First-principles data

[GGA-PBEsol] 3-atom indium cluster on the (111) surface of platinum, adsorption only, no surface reaction (remark: the same calculation in r2SCAN+rVV10 missed its lab check): E_upright/heaped − E_flat = 1.59 eV
[r²SCAN ΔSCF on r²SCAN+rVV10 geometries] dehydrated a-SiO2 surface carrying free OH groups (1.4 per nm²) alongside strained, exposed Si atoms, C atom (bonded to 2 H, N and C; one of 4 alike) of intact adsorbed Zr(NEtMe)4, adsorbed at an areal density of 0.69/nm² (remark: not checked against measurements; one small patch, and a learned potential made the glass; the surface is metastable, as it has a lower form; at best metastable, as a reacted form is lower): shift in C 1s binding energy relative to C bonded to 2 H, N and C in gas-phase Zr(NEtMe)4 (TEMAZ) = 0.41 eV, initial-state part of the C 1s shift (relative to C bonded to 2 H, N and C in gaseous Zr(NEtMe)4) = 0.95 eV, final-state (screening) part of the C 1s shift (relative to C bonded to 2 H, N and C in gaseous Zr(NEtMe)4) = -0.54 eV
[PBEsol + non-self-consistent spin-orbit coupling on rescaled r²SCAN geometries] Ta2Si (ditantalum silicide) (I4/mcm), substrate-free layer, 0.72 nm thick, parallel to the (100) plane, 7 atomic layers, Si-terminated on both sides, T = 300 K, transport along [001] (remark: not checked against measurements): ballistic conductance per unit width for a Fermi level shift of -0.2 eV = 5.73 G₀/nm, ballistic conductance per unit width for a Fermi level shift of -0.1 eV = 7.12 G₀/nm, ballistic conductance per unit width for a Fermi level shift of +0.1 eV = 5.34 G₀/nm, ballistic conductance per unit width for a Fermi level shift of +0.2 eV = 4.40 G₀/nm
[r2SCAN meta-GGA] anatase TiO2:W (I41/amd) with W_Ti on 6.25% of Ti sites, 1.8×10²¹ cm⁻³, periodic neutral impurities, r2SCAN lattice of the undoped host, spin-orbit coupling neglected (remark: not checked against measurements): W contribution to the conduction band minimum = 18 %, exchange splitting of the conduction band minimum (minority minus majority spin) = 0.312 eV
[one-shot HSE06 on r²SCAN+rVV10 orbitals and geometries] isolated slab with 3 metal-atom layers built from bulk P21/c ZrO2 in the (111) orientation, per face and per 49 Å² cell: 4 O exchanged, each for 2 F (remark: not checked against measurements): ionisation energy change ΔIE from the bare film (bulk band-edge reference, two-face average) = 2.63 eV
[r2SCAN meta-GGA] amorphous In-Ga-Zn oxide (In:Ga:Zn = 10:1:1), In atom (bonded to 6 O; 3.16 Å from the defect) at interstitial H (charge -1; as a hydroxyl; nearest metals Ga at 2.4 Å, In at 2.6 Å, In at 2.7 Å, In at 2.7 Å and In at 3.2 Å) (remark: not checked against measurements; a learned potential made the glass; metals trap two of the electrons, and in HSE06 such forms are almost never as stable as charge +1; includes a lasting rearrangement of the glass; without the cell's charged background, about 0.2 eV higher per unit of positive charge; with the core hole its sign may differ): initial-state chemical shift of the In 1s binding energy from its mean in the defect-free film = 0.40 eV, defect-induced initial-state shift in the In 1s binding energy of the same atom = 0.29 eV
[r2SCAN meta-GGA] polar orthorhombic hafnium oxide (Pca21), C_O-Si_Hf associate, charge +2, at a 4-fold site of O, C1 symmetry, atom: the defect's Si, with 3 O and 1 C as neighbours (remark: the structure may be metastable in r2SCAN): Einstein frequency along the stiffest axis (all other atoms fixed) = 659 cm⁻¹, single-atom vibrational frequency along the axis of intermediate stiffness with all other atoms frozen = 572 cm⁻¹, Einstein wavenumber along the softest principal axis (all other atoms fixed) = 516 cm⁻¹
[PBEsol (partly with r²SCAN force constants) + T-matrix and Boltzmann transport] 3C-silicon carbide, point defect F_C, q = +2, S = 1/2, n_def = 1 × 10²⁰ cm⁻³, no scattering by free electrons or holes (remark: the same calculation in r2SCAN missed its lab check on dopants that give free carriers; the defect's scattering is probably a little low; leaves out scattering by the defect's spin or reorientation; may not be converged in the phonon mesh; from a small supercell, whose images affect the defect strongly; rough, as an atom is too loosely held to be harmonic): lattice thermal conductivity κL at 300 K for a boundary mean free path of 20 nm = 29.1 W m⁻¹ K⁻¹, lattice thermal conductivity κL at 300 K for a boundary mean free path of 100 nm = 62.8 W m⁻¹ K⁻¹, lattice thermal conductivity κL at 300 K for a boundary mean free path of 1000 nm = 104 W m⁻¹ K⁻¹